{"compound": "Sc2Te3", "space_group": "P21/m", "system": "holes in the valence band", "method": "HSE06 + spin-orbit coupling", "thermoelectric power at 300 K and a carrier density of 1e+18 cm⁻³ [μV K⁻¹]": 397, "thermoelectric power at 300 K and a carrier density of 1e+19 cm⁻³ [μV K⁻¹]": 217, "thermoelectric power at 300 K and a carrier density of 1e+20 cm⁻³ [μV K⁻¹]": 74}
{"compound": "β-GaSe", "space_group": "P63/mmc", "system": "electrons", "method": "HSE06 + spin-orbit coupling", "thermoelectric power at 300 K and a carrier density of 1e+18 cm⁻³ [μV K⁻¹]": -507, "thermoelectric power at 300 K and a carrier density of 1e+19 cm⁻³ [μV K⁻¹]": -331, "thermoelectric power at 300 K and a carrier density of 1e+20 cm⁻³ [μV K⁻¹]": -177, "thermoelectric power at 300 K and a carrier density of 1e+21 cm⁻³ [μV K⁻¹]": -46}
{"compound": "Sr2CaS3", "space_group": "P-3m1", "system": "holes in the valence band", "method": "r2SCAN + spin-orbit coupling", "thermoelectric power at 300 K and a carrier density of 1e+18 cm⁻³ [μV K⁻¹]": 534, "thermoelectric power at 300 K and a carrier density of 1e+19 cm⁻³ [μV K⁻¹]": 339, "thermoelectric power at 300 K and a carrier density of 1e+20 cm⁻³ [μV K⁻¹]": 166, "thermoelectric power at 300 K and a carrier density of 1e+21 cm⁻³ [μV K⁻¹]": 57}
{"compound": "CoAuSe2", "space_group": "R-3m", "system": "holes in the valence band", "method": "HSE06 + spin-orbit coupling", "thermoelectric power at 300 K and a carrier density of 1e+18 cm⁻³ [μV K⁻¹]": 369, "thermoelectric power at 300 K and a carrier density of 1e+19 cm⁻³ [μV K⁻¹]": 183, "thermoelectric power at 300 K and a carrier density of 1e+20 cm⁻³ [μV K⁻¹]": 58}
{"compound": "fresnoite (Ba2TiSi2O8)", "system": "mobile electrons", "method": "HSE06 + spin-orbit coupling", "thermoelectric power at 300 K and a carrier density of 1e+18 cm⁻³ [μV K⁻¹]": -690, "thermoelectric power at 300 K and a carrier density of 1e+19 cm⁻³ [μV K⁻¹]": -492, "thermoelectric power at 300 K and a carrier density of 1e+20 cm⁻³ [μV K⁻¹]": -294, "thermoelectric power at 300 K and a carrier density of 1e+21 cm⁻³ [μV K⁻¹]": -99}
{"compound": "Sb2AsSe2", "space_group": "C2/m", "system": "holes", "method": "HSE06 + spin-orbit coupling", "thermoelectric power at 300 K and a carrier density of 1e+18 cm⁻³ [μV K⁻¹]": 362, "thermoelectric power at 300 K and a carrier density of 1e+19 cm⁻³ [μV K⁻¹]": 175, "thermoelectric power at 300 K and a carrier density of 1e+20 cm⁻³ [μV K⁻¹]": 58, "thermoelectric power at 300 K and a carrier density of 1e+21 cm⁻³ [μV K⁻¹]": 22}
{"compound": "Ba4InTaO8", "space_group": "Cmmm", "system": "mobile electrons", "method": "r2SCAN + spin-orbit coupling", "thermoelectric power at 300 K and a carrier density of 1e+18 cm⁻³ [μV K⁻¹]": -441, "thermoelectric power at 300 K and a carrier density of 1e+19 cm⁻³ [μV K⁻¹]": -253, "thermoelectric power at 300 K and a carrier density of 1e+20 cm⁻³ [μV K⁻¹]": -123, "thermoelectric power at 300 K and a carrier density of 1e+21 cm⁻³ [μV K⁻¹]": -47}
{"compound": "BiInTe3", "space_group": "P21/m", "system": "mobile electrons", "method": "HSE06 + spin-orbit coupling", "thermoelectric power at 300 K and a carrier density of 1e+18 cm⁻³ [μV K⁻¹]": -387, "thermoelectric power at 300 K and a carrier density of 1e+19 cm⁻³ [μV K⁻¹]": -211, "thermoelectric power at 300 K and a carrier density of 1e+20 cm⁻³ [μV K⁻¹]": -63}